Calculations on the Mössbauer hyperfine parameters of 119Sn in hexagonal SrAu$_{2}$Sn [P6$_{3}$/mmc, #194] with r2SCAN yield an isomer shift against CaSnO3 or SnO2 (Sn) of 1.93 mm/s, a quadrupole splitting (Sn) of 0.29 mm/s, a field gradient Vzz (Sn) of -3.45 ×10²¹ V/m² and a field gradient's asymmetry (Sn) of 0.00.
With r2SCAN, we obtain for the Mössbauer hyperfine parameters of 119Sn in monoclinic BaSnV$_{2}$O$_{8}$ [C2/m, #12] an isomer shift against CaSnO3 or SnO2 (Sn) of -0.03 mm/s, a quadrupole splitting (Sn) of 0.19 mm/s, a field gradient Vzz (Sn) of -2.04 ×10²¹ V/m² and a field gradient's asymmetry (Sn) of 0.94.
Calculations on the Mössbauer hyperfine parameters of 119Sn in cubic potassium hexachlorostannate [Fm$\bar{3}$m, #225] with r2SCAN+rVV10 yield an isomer shift against CaSnO3 or SnO2 (Sn) of 0.65 mm/s and a quadrupole splitting (Sn) of 0.00 mm/s.
Calculations on the Mössbauer hyperfine parameters of 119Sn in hexagonal La$_{3}$SnN [P6$_{3}$/mmc, #194] with r2SCAN+rVV10 yield an isomer shift against CaSnO3 or SnO2 (Sn) of 1.77 mm/s, a quadrupole splitting (Sn) of -0.02 mm/s, a field gradient Vzz (Sn) of 0.22 ×10²¹ V/m² and a field gradient's asymmetry (Sn) of 0.00.
With r2SCAN, we obtain for the Mössbauer hyperfine parameters of 119Sn in monoclinic ZnSnF$_{4}$ [C2/c, #15] an isomer shift against CaSnO3 or SnO2 (Sn) of 4.04 mm/s, a quadrupole splitting (Sn) of 1.64 mm/s, a field gradient Vzz (Sn) of 17.2 ×10²¹ V/m² and a field gradient's asymmetry (Sn) of 0.98.
With r2SCAN, we obtain for the 119Sn Mössbauer spectrum of BaIn2Sn3 [P6/mmm] an isomer shift against CaSnO3 or SnO2 (Sn) of 2.67 mm/s, a quadrupole splitting (Sn) of -0.56 mm/s, a field gradient Vzz (Sn) of 5.91 ×10²¹ V/m² and a field gradient's asymmetry (Sn) of 0.93.
Calculations on the 119Sn Mössbauer spectrum of Nd2MgSnO6 [P21/c] with r2SCAN yield an isomer shift against CaSnO3 or SnO2 (Sn) of 0.13 mm/s, a quadrupole splitting (Sn) of 0.18 mm/s, a field gradient Vzz (Sn) of -2.04 ×10²¹ V/m² and a field gradient's asymmetry (Sn) of 0.69.
Calculations on the Mössbauer hyperfine parameters of 119Sn in monoclinic KNa$_{4}$SnSb$_{3}$ [P2$_{1}$/c, #14] with r2SCAN+rVV10 yield an isomer shift against CaSnO3 or SnO2 (Sn) of 1.88 mm/s, a quadrupole splitting (Sn) of 0.50 mm/s, a field gradient Vzz (Sn) of -5.43 ×10²¹ V/m² and a field gradient's asymmetry (Sn) of 0.87.
With r2SCAN+rVV10, we obtain for the 119Sn Mössbauer spectrum of Tl2ZnSnTe4 [I-42m] an isomer shift against CaSnO3 or SnO2 (Sn) of 1.91 mm/s, a quadrupole splitting (Sn) of 0.03 mm/s, a field gradient Vzz (Sn) of -0.31 ×10²¹ V/m² and a field gradient's asymmetry (Sn) of 0.00.
Calculations on the Mössbauer hyperfine parameters of 119Sn in orthorhombic Ni$_{6}$Cu$_{5}$Sn [Cmmm, #65] with r2SCAN yield an isomer shift against CaSnO3 or SnO2 (Sn) of 1.39 mm/s, a quadrupole splitting (Sn) of 0.51 mm/s, a field gradient Vzz (Sn) of -6.12 ×10²¹ V/m² and a field gradient's asymmetry (Sn) of 0.10.
Calculations on the 119Sn Mössbauer spectrum of LaRh3Sn2 [Imma] with r2SCAN yield an isomer shift against CaSnO3 or SnO2 (Sn) of 1.55 mm/s, a quadrupole splitting (Sn) of 1.11 mm/s, a field gradient Vzz (Sn) of -12.8 ×10²¹ V/m² and a field gradient's asymmetry (Sn) of 0.51.
With r2SCAN, we obtain for the 119Sn Mössbauer spectrum of InGa3Sn3 [R-3] an isomer shift against CaSnO3 or SnO2 (Sn) of 2.74 mm/s, a quadrupole splitting (Sn) of -0.21 mm/s, a field gradient Vzz (Sn) of 2.33 ×10²¹ V/m² and a field gradient's asymmetry (Sn) of 0.80.
With r2SCAN+rVV10, we obtain for the 119Sn Mössbauer spectrum of BaSnI4 [C2/m] an isomer shift against CaSnO3 or SnO2 (Sn) of 4.05 mm/s, a quadrupole splitting (Sn) of 0.20 mm/s, a field gradient Vzz (Sn) of -2.16 ×10²¹ V/m² and a field gradient's asymmetry (Sn) of 0.85.
With r2SCAN, we obtain for the Mössbauer hyperfine parameters of 119Sn in monoclinic Y$_{6}$SnP$_{3}$S$_{2}$ [C2/m, #12] an isomer shift against CaSnO3 or SnO2 (Sn) of 2.01 mm/s, a quadrupole splitting (Sn) of -0.91 mm/s, a field gradient Vzz (Sn) of 10.7 ×10²¹ V/m² and a field gradient's asymmetry (Sn) of 0.33.
With r2SCAN, we obtain for the Mössbauer hyperfine parameters of 119Sn in tetragonal CoGaSn [I4/mmm, #139] an isomer shift against CaSnO3 or SnO2 (Sn) of 1.95 mm/s, a quadrupole splitting (Sn) of 0.90 mm/s, a field gradient Vzz (Sn) of -10.9 ×10²¹ V/m² and a field gradient's asymmetry (Sn) of 0.00.
Calculations on the Mössbauer hyperfine parameters of 119Sn in orthorhombic SnTe$_{3}$ [Cmcm, #63] with r2SCAN+rVV10 yield an isomer shift against CaSnO3 or SnO2 (Sn) of 3.12 mm/s, a quadrupole splitting (Sn) of 0.21 mm/s, a field gradient Vzz (Sn) of -2.57 ×10²¹ V/m² and a field gradient's asymmetry (Sn) of 0.01.
Calculations on the Mössbauer hyperfine parameters of 119Sn in monoclinic Cu$_{2}$HgSnTeS$_{3}$ [Cm, #8] with r2SCAN yield an isomer shift against CaSnO3 or SnO2 (Sn) of 1.81 mm/s, a quadrupole splitting (Sn) of 0.26 mm/s, a field gradient Vzz (Sn) of -3.00 ×10²¹ V/m² and a field gradient's asymmetry (Sn) of 0.46.
Calculations on the 119Sn Mössbauer spectrum of SnGeF6 [C2/c] with r2SCAN yield an isomer shift against CaSnO3 or SnO2 (Sn) of 4.27 mm/s, a quadrupole splitting (Sn) of 0.83 mm/s, a field gradient Vzz (Sn) of -10.0 ×10²¹ V/m² and a field gradient's asymmetry (Sn) of 0.12.
Calculations on the Mössbauer hyperfine parameters of 119Sn in monoclinic Ca$_{2}$Ag$_{2}$Sn [C2/c, #15] with r2SCAN yield an isomer shift against CaSnO3 or SnO2 (Sn) of 1.78 mm/s, a quadrupole splitting (Sn) of 0.19 mm/s, a field gradient Vzz (Sn) of -2.22 ×10²¹ V/m² and a field gradient's asymmetry (Sn) of 0.20.
With r2SCAN, we obtain for the Mössbauer hyperfine parameters of 119Sn in hexagonal V$_{6}$Sn$_{2}$C [P$\bar{6}$2m, #189] an isomer shift against CaSnO3 or SnO2 (Sn) of 1.68 mm/s, a quadrupole splitting (Sn) of -1.57 mm/s, a field gradient Vzz (Sn) of 18.9 ×10²¹ V/m² and a field gradient's asymmetry (Sn) of 0.04.
With r2SCAN+rVV10, we obtain for the 119Sn Mössbauer spectrum of Ga2Sn2Bi [P4/mbm] an isomer shift against CaSnO3 or SnO2 (Sn) of 2.55 mm/s, a quadrupole splitting (Sn) of -0.44 mm/s, a field gradient Vzz (Sn) of 5.33 ×10²¹ V/m² and a field gradient's asymmetry (Sn) of 0.09.
Calculations on the Mössbauer hyperfine parameters of 119Sn in tetragonal LaMgSn [P4/nmm, #129] with r2SCAN yield an isomer shift against CaSnO3 or SnO2 (Sn) of 1.84 mm/s, a quadrupole splitting (Sn) of -0.67 mm/s, a field gradient Vzz (Sn) of 8.04 ×10²¹ V/m² and a field gradient's asymmetry (Sn) of 0.00.
With r2SCAN, we obtain for the Mössbauer hyperfine parameters of 119Sn in hexagonal Sc$_{6}$PdSn$_{2}$ [P$\bar{6}$2m, #189] an isomer shift against CaSnO3 or SnO2 (Sn) of 1.80 mm/s, a quadrupole splitting (Sn) of -1.29 mm/s, a field gradient Vzz (Sn) of 15.6 ×10²¹ V/m² and a field gradient's asymmetry (Sn) of 0.00.
Calculations on the Mössbauer hyperfine parameters of 119Sn in tetragonal SrCuAgSn$_{2}$ [I$\bar{4}$m2, #119] with r2SCAN yield an isomer shift against CaSnO3 or SnO2 (Sn) of 1.91 mm/s, a quadrupole splitting (Sn) of -0.75 mm/s, a field gradient Vzz (Sn) of 9.09 ×10²¹ V/m² and a field gradient's asymmetry (Sn) of 0.10.
Calculations on the Mössbauer hyperfine parameters of 119Sn in rhombohedral Sc$_{2}$Pd$_{2}$Sn [R$\bar{3}$m, #166] with r2SCAN yield an isomer shift against CaSnO3 or SnO2 (Sn) of 1.46 mm/s, a quadrupole splitting (Sn) of 0.41 mm/s, a field gradient Vzz (Sn) of -4.93 ×10²¹ V/m² and a field gradient's asymmetry (Sn) of 0.00.
With r2SCAN, we obtain for the Mössbauer hyperfine parameters of 119Sn in orthorhombic ZrAgSn [Pnma, #62] an isomer shift against CaSnO3 or SnO2 (Sn) of 1.60 mm/s, a quadrupole splitting (Sn) of -0.64 mm/s, a field gradient Vzz (Sn) of 7.67 ×10²¹ V/m² and a field gradient's asymmetry (Sn) of 0.21.
Calculations on the Mössbauer hyperfine parameters of 119Sn in tetragonal K$_{2}$MnSnTe$_{4}$ [I$\bar{4}$2m, #121] with r2SCAN+rVV10 yield an isomer shift against CaSnO3 or SnO2 (Sn) of 1.84 mm/s, a quadrupole splitting (Sn) of 0.10 mm/s, a field gradient Vzz (Sn) of -1.15 ×10²¹ V/m² and a field gradient's asymmetry (Sn) of 0.00.
With r2SCAN, we obtain for the Mössbauer hyperfine parameters of 119Sn in tetragonal Sr$_{2}$Rh$_{4}$SnBi$_{3}$ [P$\bar{4}$m2, #115] an isomer shift against CaSnO3 or SnO2 (Sn) of 1.79 mm/s, a quadrupole splitting (Sn) of 1.02 mm/s, a field gradient Vzz (Sn) of -12.3 ×10²¹ V/m² and a field gradient's asymmetry (Sn) of 0.00.
Calculations on the Mössbauer hyperfine parameters of 119Sn in monoclinic Ag$_{2}$SnTeO$_{6}$ [C2/m, #12] with r2SCAN yield an isomer shift against CaSnO3 or SnO2 (Sn) of 0.07 mm/s, a quadrupole splitting (Sn) of 0.06 mm/s, a field gradient Vzz (Sn) of -0.71 ×10²¹ V/m² and a field gradient's asymmetry (Sn) of 0.79.
With r2SCAN, we obtain for the Mössbauer hyperfine parameters of 119Sn in hexagonal YRh$_{3}$Sn$_{2}$ [P6/mmm, #191] an isomer shift against CaSnO3 or SnO2 (Sn) of 1.56 mm/s, a quadrupole splitting (Sn) of 1.40 mm/s, a field gradient Vzz (Sn) of -16.9 ×10²¹ V/m² and a field gradient's asymmetry (Sn) of 0.00.
With r2SCAN, we obtain for the Mössbauer hyperfine parameters of 119Sn in monoclinic Sr$_{3}$Sn$_{2}$VO$_{9}$ [C2/m, #12] an isomer shift against CaSnO3 or SnO2 (Sn) of -0.02 mm/s, a quadrupole splitting (Sn) of -0.29 mm/s, a field gradient Vzz (Sn) of 3.43 ×10²¹ V/m² and a field gradient's asymmetry (Sn) of 0.13.
Calculations on the Mössbauer hyperfine parameters of 119Sn in tetragonal Ta$_{2}$RuPdSn$_{2}$ [I$\bar{4}$2d, #122] with r2SCAN yield an isomer shift against CaSnO3 or SnO2 (Sn) of 1.41 mm/s, a quadrupole splitting (Sn) of 0.34 mm/s, a field gradient Vzz (Sn) of -3.73 ×10²¹ V/m² and a field gradient's asymmetry (Sn) of 0.84.